Computed values

amorphous form of ZrF4, reaction ZrBr4* → Zr vacancy + ZrBr4(g) at a top Zr atom (originally bonded to 6 F), in-plane supercell area: 1.39 nm2 / ωB97M-V//r2SCAN+rVV10 (remark: not checked against measurements; a state may be metastable; one site of one small amorphous model) / desorption energy of the etch product: 1.23 eV
(10-14) facet of MnCl2, reaction Mn(N2H4)2* + 2 Cl* → Mn vacancy + MnCl2(N2H4)2(g) at a top Mn atom (originally bonded to 5 Cl), in-plane supercell area: 1.58 nm2 / r2SCAN+rVV10 (remark: not checked against measurements) / desorption energy of the etch product: 3.12 eV